First-principles data

Y3PtGa3 (P-1), Ge substituting for Ga (next to 1 Ga and 3 Pt), 1 in 12; DFT-PBEsol; substitutional energy -0.31 eV
SnTl2MgTe4 (I-42m, No. 121), aluminum replacing tin (AlSn), substitution level 1/4; DFT-PBEsol; substitutional energy -0.30 eV
L12 Rh3Ti, arsenic replacing titanium (AsTi), substitution level 1/8; optPBE-vdW (remark: doubtful: it includes the strain energy of another functional's geometry); substitutional energy 2.08 eV
HfNiP2 (P4/nmm, No. 129), aluminum replacing nickel (AlNi), substitution level 1/8; PET-OMat-S (machine-learned potential); substitutional energy 0.60 eV
4H-SnS2, lead replacing tin (PbSn), substitution level 1/8; DFT-HSE06 (remark: doubtful: it includes the strain energy of another functional's geometry); substitutional energy 1.48 eV
GeSi5C5Sn (P3, No. 143), aluminum replacing silicon (AlSi) (site 1 of 3), substitution level 1/15; DFT (LDA) (remark: doubtful: it includes the strain energy of another functional's geometry); substitutional energy 1.09 eV
GaIrCa2O6 (C2/m, No. 12), aluminum replacing gallium (AlGa), substitution level 1/4; r²SCAN+rVV10; substitutional energy -3.21 eV
Bi2RuZr6 (P31m, No. 157), niobium replacing zirconium (NbZr) (14-fold site), substitution level 1/18; PET-OMAD-S (machine-learned potential); substitutional energy 0.68 eV